Calculated properties

Q: What does HISS give for carbon on the oxygen site with added hydrogen near the interface of a-HfO2 on a-InGaZn4O7 (0.2 Å deep in a-HfO2, measured from interface 1) (remark: one site in one model; one charge is only metastable; the passivant doesn't stay bonded at the defect; includes a wider rearrangement of the stack; its depth differs with its charge; the same calculation in HSE06 missed its lab check)?
A: The ε(+1/0) − E_VBM, a-InGaZn4O7 is 4.43 eV.